rMS-RPBEl gives HfPdSb (P-62m) (+0.5% biaxial strain in the (0001) plane) a volume of 19.4 Å³ per atom.